Computed values

According to PBEsol, a W_{Cd} center in cubic cadmium telluride (1 in 16) (remark: doubtful) has a substitutional energy of 4.64 eV.